First-principles data

Compound	Symmetry	Case	Functional	Remark	ΔE$_{form}$ (-2% biaxial strain, (001) plane, q = 0) [meV]
monoclinic hafnia	P2$_{1}$/c	silicon substitutional on hafnium next to a silicon substitutional on hafnium, energetically preferred configuration in each charge state	HSE	it may have changed its form; not checked against measurements	-737